First-principles data

Q: What does PBEsol give for Ba3Mg5ZnSb6 (barium magnesium zinc antimonide) (P31m)?
A: The harmonic mean of the directional hole effective masses is 0.210 m_0 and the E_mix (ref. BaZn2Sb2 and BaMg2Sb2, both P-3m1) is 5.827 meV per atom.

Q: What does r2SCAN+rVV10 give for the Co-Ni compound Co3Ni4 (I4/mmm) (remark: doubtful: it includes the strain energy of another functional's geometry)?
A: The formation energy from the elements is 0.0 eV atom⁻¹.

Q: What does WC give for Lu5Tl3 (P63/mcm)?
A: The near-Fermi-level density of states (DOS, window half-width ≈ 0.4 eV) is 0.994 states/eV per atom.

Task: estimate the HSE06 result for a sheet of BiAsSe3 (R3m) (1 layer).
Answer: IP 6.1 eV

Task: estimate the r2SCAN result for the (11-20) face of LuLaO2 (lutetium lanthanum oxide) (R-3m) (6.7 Å thick film).
Answer: theoretical band gap 0.0 eV

Task: estimate the r2SCAN+rVV10 result for Mg_Al in Al2C3Ti5 MAX phase (1 out of 8).
Answer: energy of substitution 1.2 eV

Task: estimate the HISS result for the Ta-Mo-Fe compound TaMoFe4 (P-3m1).
Answer: total magnetic moment per atom 1.8 Bohr magnetons per atom

Q: What does HISS give for Hf10MoGe5 (hafnium molybdenum germanide) (Amm2) (large pair separation)?
A: The near-Fermi-level density of states (DOS, window half-width ≈ 0.4 eV) is 0.471 states/eV per atom.

Task: estimate the PBEsol result for the (110) surface of Cu4As (I4/m) (4.1 Å film).
Answer: work function φ 4.4 eV

Q: What does r2SCAN give for the Mg-Y-Zn-Cd compound MgY2Zn3Cd (Cm)?
A: The transverse acoustic velocity v_T in polycrystalline form is 2.428 km/s and the Debye temperature from elastic constants is 292.1 K.

Q: What does r2SCAN+D3(BJ) give for Al_Ni in Ni2PTe2 (P63/mmc) (1 out of 12)?
A: The a-axis length is 3.631 Å, the cell parameter along the c axis is 17.14 Å, the avg. dopant–NN distance (7 neighbors) is 2.588 Å and the relative change in volume per atom is 1.343 %.

Task: estimate the SG4 result for the (100) face of CdHg2Zn2Se5 (cadmium mercury zinc selenide) (Imm2) (8.3 Å thick film).
Answer: electron affinity χ 4.3 eV

Task: estimate the PET-MAD-S 1.6 (machine-learned potential) result for neutral In_i in Pt8In2P (platinum indium phosphide) (P4/mmm) (33-atom simulation cell, with respect to the elemental phases).
Answer: formation energy E_f 2.5 eV

Task: estimate the PBEsol result for AlInGaTe3 (C2/m) (remark: doubtful: the cell and its end members may not have kept one structure).
Answer: E_mix (ref. In2GaTe3 and Al2GaTe3, both C2/m) 4.264 meV per atom

Q: What does HSE06 give for S substituting for O (next to 3 Ca and 3 Mg) in Ca2MgO3 (P-3m1) (1 in 12)?
A: The theoretical largest E_g near the Fermi energy is 5.229 eV and the theoretical HOMO-LUMO energy gap ΔE_HL is 5.229 eV.

Task: estimate the GFN1-xTB (tight binding) result for Al4GaNP4 (Imm2).
Answer: bulk modulus B_0 71 GPa